r2SCAN+rVV10 gives MgIn2GeN4 (space group I-42m, No. 121) a calculated energy gap of 1.22 eV.

DFT-HSE06 predicts that BaGeTeO6 (space group P-6c2, No. 188) has a calculated energy gap of 5.04 eV.

DFT-HSE06 predicts that Al3BN4 (space group Pmn21) has a calculated energy gap of 5.79 eV.

DFT-HSE06 predicts that LaB2O4Cl (space group P-1, No. 2) has a calculated energy gap of 6.69 eV.

DFT-HSE06 predicts that RhSbS (space group P213) has a calculated energy gap of 1.51 eV.

DD-RSH-CAM with spin-orbit coupling gives BaLa2O4 (space group Pnma, No. 62) a calculated energy gap of 5.66 eV.

DFT-HSE06 predicts that RbAg2AsS4 (space group I-42m, No. 121) has a calculated energy gap of 1.70 eV.

r2SCAN+U predicts that Ac3Fe2O9 (space group P-3m1, No. 164) has a calculated energy gap of 0.00 eV.

HSE06 with spin-orbit coupling predicts that Cs2Mg2Te3 (space group C2/m, No. 12) has a calculated energy gap of 2.44 eV.

an optimally tuned hybrid with spin-orbit coupling predicts that Sr3Al2As4 (space group C2/c, No. 15) has a calculated energy gap of 2.01 eV.

DFT-HSE06 predicts that rhombohedral CuFeO2 has a calculated energy gap of 1.61 eV. In the lab, CuFeO2 (R-3m) shows a band gap of 1.5 eV (p-type).

DD-RSH-CAM with spin-orbit coupling gives BaAs2 (space group Pc, No. 7) a calculated energy gap of 0.85 eV.

DFT-r2SCAN gives Sr4(CN2)N2 (space group Pnma) a calculated energy gap of 1.53 eV.

DFT-HSE06 gives YAs5O14 (space group Pnma) a calculated energy gap of 4.89 eV.

DFT-r2SCAN gives K2NaAlAs2 (space group Ibam) a calculated energy gap of 1.65 eV.

DFT-HSE06 gives Mg2HgTe3 (space group Cc, No. 9) a calculated energy gap of 2.07 eV.

DFT-HSE06 gives AlOF (space group Pnma) a calculated energy gap of 7.53 eV.

vdW-DF-cx predicts that Cu2MgIn2S5 (space group Cm, No. 8) has a calculated energy gap of 0.12 eV.

DFT-HSE06 predicts that LiTbSe2 (space group R-3m) (remark: 4f levels left out) has a calculated energy gap of 2.30 eV.

DFT-HSE06 predicts that AgHgF6 (space group P-1, No. 2) has a calculated energy gap of 1.31 eV.

DFT-HSE06 predicts that As2O5 (space group P212121, No. 19) has a calculated energy gap of 3.94 eV.

DFT-HSE06 gives Cu3VTe2Se2 (space group Cmm2, No. 35) a calculated energy gap of 1.20 eV.

DFT-HSE06 gives Hg3SeS2 (space group Cc) a calculated energy gap of 0.14 eV.

DFT-HSE06 gives In3GaO6 (space group R3, No. 146) a calculated energy gap of 3.01 eV.

DFT-HSE06 gives RbCuHfTe3 (space group Cmcm, No. 63) a calculated energy gap of 0.38 eV.

DFT-HSE06 gives MgMnPF (space group P4/nmm, No. 129) a calculated energy gap of 0.75 eV.

HSE06+D3 predicts that Li6WN4 (space group P42/nmc, No. 137) has a calculated energy gap of 4.49 eV.

DFT-HSE06 gives RbSc5Te8 (space group C2/m, No. 12) a calculated energy gap of 0.98 eV.

r2SCAN+rVV10 predicts that Hg2SnS4 (space group I-42m, No. 121) has a calculated energy gap of 1.09 eV.

DFT-HSE06 gives CoSbS (space group P213, No. 198) a calculated energy gap of 1.40 eV. Experimentally, CoSbS (phase not stated) has a band gap of 0.69 eV (from high-temperature resistivity, resistivity Arrhenius fit).

DFT-HSE06 gives Mg2OS (space group Pmmn, No. 59) a calculated energy gap of 4.37 eV.

G0W0 with spin-orbit coupling gives Mg2CdS3 (space group Cmc21, No. 36) a calculated energy gap of 4.43 eV.